DFT results

SrNiAs (space group P63/mmc) was studied in DFT-r2SCAN, where its shear modulus equals 39 GPa and its Young's modulus equals 100 GPa.

Ca2Y2SiS3 (space group Pmmn) was studied in DFT-r2SCAN, where its density equals 3.31 g/cm³, its cohesive energy equals 5.09 eV/atom and its states at Fermi level equals 0.032 per eV per atom.

Within DFT-r2SCAN, SrRuVO5 (space group C2/c) is found to have a volume of 13.1 Å³ per atom.

Ca4 F30 Ta2 Zr3 (space group #12) was studied in PBE0, where its formation energy equals -3.85 eV per atom.

yttrium oxyselenide (space group #164) was studied in DFT-r2SCAN, where its shear modulus equals 68 GPa and its Young's modulus equals 170 GPa.

Within DFT-PBE, Al2 Se4 Sr1 (space group #82) is found to have a formation energy of -1.22 eV per atom.

F4 Hg1 Pb1 (space group #141) was studied in r2SCAN+rVV10, where its density equals 8.69 g/cm³, its energy above competing phases equals 5 meV/atom and its cohesive energy equals 3.35 eV/atom.

Within r2SCAN+D4, bismuth oxytelluride (space group #164) is found to have a formation energy of -0.89 eV per atom.

Within DFT-HSE06, Na1 Nb1 O6 Pb1 Tc1 (space group #8) is found to have a volume of 12.2 Å³ per atom.

Mg3WN4 (space group I4/mmm) was studied in DFT-HSE06, where its calculated band gap equals 0.00 eV.

Within DFT-r2SCAN, Cr2 Cu1 Li1 S4 (space group #74) is found to have a calculated band gap of 0.86 eV.

Within r2SCAN+D3, Mg(OH)2·H2O (space group P1) is found to have a net magnetic moment of 0.00 μB per atom.